Calculated properties

Q: What does HSE06 give for a Sb vacancy in Al2BiSb in I-42d, tetragonal (remark: further charges may be stable)?
A: The ε(1+/1-) − E_v is 0.48 eV, the E_c − ε(1+/1-) is 0.78 eV, the ε(1-/3-) − E_v is 1.22 eV and the E_c − ε(1-/3-) is 0.04 eV.

Q: What does HSE06 give for the SbAsSe3 (012) surface in P2_1/m, monoclinic (top layer a half-occupied layer of Se, then As, from the bulk band edges)?
A: The CBM depth below vacuum is 5.1 eV.